Simulation summary

compound & space group & system & functional & remark & result \\
\hline
(010)-oriented yttrium(III) selenide surface & C2/c & film thickness 18.0 Å & HSE06 & - & surface energy 0.43 J/m2 \\
(001)-oriented ScYN2 surface & I4_1/amd & film thickness 13.9 Å & rev-vdW-DF2 & doubtful: the gap is so narrow that the bands may be crossed or inverted & computed band gap 0.08 eV \\
GaInCdO4 & Cm & fluorine substitutional on oxygen (next to 2 Cd, 1 Ga and 1 In), 1 out of 16 & r²SCAN+D3(BJ)-ATM & - & computed widest gap near the Fermi level 0.725 eV; computed gap between filled and empty levels 0.000 eV \\
(10-10)-oriented BiCuYb surface & P6_3mc & film thickness 7.9 Å & r²SCAN & doubtful & density of states within about 0.2 eV of the Fermi level 2.216 states/eV per atom \\
LaCu5 & F-43m & neutral Cu vacancy (6-fold site), 24-atom cell & LDA & - & density of states within about 0.4 eV of the Fermi level 0.456 states/eV per atom \\
Pd3Te2 & Cmcm & platinum substitutional on palladium (9-fold site), Pt doping level: 5.56% & HSE06 & - & density of states within about 0.4 eV of the Fermi level 0.414 states/eV per atom \\
cubic magnesium peroxide & - & bismuth substitutional on magnesium, 1 out of 16 & OFR2 & - & net spin moment of the cell 0.999 μB; largest spin moment on one atom 0.401 μB \\
MoOI4 & P1 & - & vdW-DF-C09 & - & volume 29.0 Å³/atom \\
Rh5TiSc2B2 & P4/mbm & lanthanum substitutional on scandium, 1 out of 8 & r²SCAN & - & substitution energy 1.99 eV \\
PtRhYSi2 & P4/nmm & neutral platinum antisite on the yttrium site, periodic cell with 40 atoms & r²SCAN & - & mean outward shift of the defect site's first shell of neighbours -0.029 Å; largest shift of a host atom 0.160 Å \\
Sr2Ir2Sn & C2/c & (010) surface, 9.1 Å film & r²SCAN+SOC & - & work function 3.31 eV \\
MoW2Nb2Ta & Amm2 & - & HSE06 & - & computed band gap 0.00 eV \\